Li2AgCd (F-43m) by DFT-PBEsol => a 6.460 Å, calculated density 5.770 g/cm³, mean nearest-neighbour (NN) spacing 2.797 Å, shortest interatomic distance 2.797 Å
B1 ZrN, (001)-oriented surface, 4.6 Å film by DFT-PBE (remark: doubtful: it includes the strain energy of another functional's geometry) => γ_surf 1.36 J/m^2
cubic SrF2 (Fm-3m), (111)-oriented surface, 13.3 Å film by DFT-HSE06 => theoretical band gap 8.25 eV
GaAlSe3 (Cc), (010)-oriented surface, 10.3 Å film by DFT-PBE => mean nearest-neighbour (NN) spacing 2.388 Å, slab thickness d between the centres of the outermost atoms 8.511 Å, shortest interatomic distance 2.328 Å
NaSbO2 (C2/c), (110)-oriented surface, 9.2 Å film by HSE06@PBE => theoretical E_g^dir 2.808 eV
Pb3Se2Te (P21/m), (010) surface, 4.4 Å film by DFT-PBE => valence band maximum below the vacuum level 4.67 eV
3R-MoSe2 (R3m), ultrathin sheet, 2 layers by PBE+D3(BJ) (remark: doubtful) => valence band maximum below the vacuum level 4.98 eV
brookite TiO2 (Pbca), (010) surface, 9.3 Å film by DFT-r2SCAN => valence band maximum below the vacuum level 8.29 eV; vs experimental value: TiO2 (phase not stated): ionisation energy = 7.3 eV
PbSnS2 (P-1) by DFT-PBEsol => a 4.115 Å, lattice parameter b 7.121 Å, cell length c 7.137 Å
W2Mo2Se7Te (P3m1), point defect V(W)^{0} (next to 6 Se), 36-atom cell by PBE+D3(BJ) => average outward relaxation of the first-neighbor shell around the defect -0.011 Å, largest displacement magnitude among host-lattice atoms 0.040 Å
Ga2NAs (P3m1), (11-20)-oriented surface, 7.2 Å film by DFT-PBEsol => γ_surf 0.18 J/m^2
HfSnS4 (P2/m), point defect Sc(Hf), under +1.5% of biaxial strain in the (100) plane ({0001} on the underlying hexagonal axes), 1 in 4 by PBE+D3(BJ) => a 5.597 Å, lattice parameter b 3.679 Å, cell length c 6.454 Å, ⟨d⟩ from the doped site to its 6 NNs 2.586 Å, per-atom volume change ΔV/V_0 -2.304 %
cubic Cs2ZrI6, (111)-oriented surface, 20.0 Å film by DFT-PBE (remark: doubtful: it includes the strain energy of another functional's geometry) => γ_surf 0.04 J/m^2
GaAlS3 (C2/m), (100) surface, 22.7 Å film by RPBE => valence band maximum below the vacuum level 5.84 eV
Bi2Sb2Te5Se (Cm), (010)-oriented surface, 6.4 Å film by DFT-PBE => valence band maximum below the vacuum level 4.74 eV
Ga2TeS, ultrathin sheet by DFT-r2SCAN => harmonic average of the effective mass of holes over crystal directions 0.188 m₀